Calculations on a surface Zn atom (bonded to 3 O, and to P of the adsorbate; 1.4 Å below the adsorbate-free surface's top heavy atom) beside intact adsorbed PH3 on ZnO(0001) (wurtzite, hydroxylated, 5.6 bridging OH/nm²) (surface concentration Γ = 0.92 nm⁻²) with r2SCAN ΔSCF on r2SCAN+rVV10 geometries (remark: its lab check passed, but had no case like this; the slab has an unscreened polarization field; a bond of the surface opens) yield a final-state (screening) part of the Zn 2p3/2 shift (relative to the substrate's own line) of -0.24 eV.